Simulation summary

| formula | symmetry | method | result |
|---|---|---|---|
| ScZn₃ | Pnma, no. 62 | r2SCAN | volume 16.2 Å³ per atom |
| Sc₆Ni₂Sn | Immm, no. 71 | r2SCAN | reflectance (450 nm) 48 %; reflectance (550 nm) 49 %; reflectance (633 nm) 53 %; reflectance (650 nm) 53 % |
| cubic Laves phase YbRh₂ | - | r2SCAN | states at the Fermi level per eV per atom of its element (Yb 5d) 0.20; states at the Fermi level per eV per atom of its element (Yb 4f) 3.81; states at the Fermi level per eV per atom of its element (Rh 4d) 0.93 |
| C₃₀H₁₄CuF₈O₄ | P1̄, no. 2 | r²SCAN+rVV10 shifted to the HSE06 gap | refractive index at 589 nm (at 33° from b) 1.66; refractive index at 589 nm (at 36° from c) 1.77; refractive index at 589 nm (at 37° from a) 1.93 |
| C20H28S4 | P-1 | r²SCAN+rVV10 | gap slope with pressure -170 meV/GPa; theoretical gap slope with log volume 1.83 eV; theoretical least direct gap slope with log volume 1.83 eV; hydrostatic bulk modulus 10.7 GPa |
| Ba₂IrBiN | P4/mmm, no. 123 | r²SCAN+rVV10 | permittivity at 633 nm (ε1) 1.5; permittivity at 633 nm (ε2) 5.2 |
| TiV₂Pt | P4₂/mmc, no. 131 | r2SCAN | net magnetic moment 0.00 μB per atom |
| Tl₅YCl₈ | C2, no. 5 | r²SCAN+rVV10 | formation energy -1.63 eV per atom |
| LaSc2Co | P4/mmm | r2SCAN | net magnetic moment 0.07 μB per atom |
| Na₇O₂BrCl₂ | I4/mmm, no. 139 | r²SCAN shifted to the HSE06 gap | refractive index at long wavelengths 1.62; electronic permittivity 2.62; refractive index at 589 nm 1.65; birefringence at long wavelengths 0.001; birefringence at 589 nm 0.001; Abbe number 24 |
| La4AsTe3 | Cmmm | r²SCAN+rVV10 | shear modulus 32.0 GPa; Young's modulus 81.9 GPa; Poisson ratio 0.28; density 6.43 g/cm³; hydrostatic bulk modulus 62.0 GPa; universal anisotropy index 2.5 |
| GdNb6Cl18 | R-3 | r²SCAN+rVV10 | formation energy -1.79 eV per atom |
| C₁₈H₂₂CoN₄O₁₆ | P1̄, no. 2 | r²SCAN+rVV10 | mean Bader charge (N) 0.39 e; mean Bader charge (H) 0.18 e; mean Bader charge (Co) 1.46 e; mean Bader charge (C) 0.37 e; mean Bader charge (O) -0.86 e |
| Ba2Sb | I4/mmm | r²SCAN+rVV10 | interband ε2 (0.5 eV) 2.7; interband ε2 (0.75 eV) 5.8; interband ε2 (1 eV) 4.1; interband ε2 (1.25 eV) 4.0; interband ε2 (1.5 eV) 4.6; interband ε2 (2 eV) 7.2 |
| Ce₂UTaN₆ | P2₁/c, no. 14 | r2SCAN | mean Bader charge (Ce) 2.05 e; mean Bader charge (U) 2.52 e; mean Bader charge (Ta) 2.64 e; mean Bader charge (N) -1.54 e |
| ZnBeTe₂ | Pna2₁, no. 33 | r²SCAN+rVV10 | nearest neighbours (Be–Te) 2.44 Å; nearest neighbours (Zn–Te) 2.63 Å |